DFT results

Formula, Symmetry, Case, Functional, Result
LaTlTe2, "R3m, #160", -, PET-MAD-S 1.6 (machine-learned potential), lowest optical phonon at the zone centre (negative if imaginary) 35.16 cm⁻¹; mean lattice thermal conductivity at 300 K 0.447 W/(m K); lattice thermal conductivity across the c axis at 300 K 0.530 W/(m K); lattice thermal conductivity along the c axis at 300 K 0.280 W/(m K); mean lattice thermal conductivity at 300 K with a single isotope of each element 0.447 W/(m K)
2H-CuScO2, "P6_3/mmc, #194", -1% uniaxial strain along [1-100], PBEsol, lowest optical phonon at the zone centre (negative if imaginary) 50.48 cm⁻¹; mean electronic relative permittivity 6.120; long-wavelength refractive index (mean over directions) 2.474
In2PBi, "P3m1, #156", -, r2SCAN, lowest optical phonon at the zone centre (negative if imaginary) 18.89 cm⁻¹
TlK2AsF6, "R3, #146", -, r2SCAN, lowest optical phonon at the zone centre (negative if imaginary) 65.74 cm⁻¹; mean electronic relative permittivity 2.513; long-wavelength refractive index (mean over directions) 1.585; birefringence (extraordinary less ordinary index) -0.030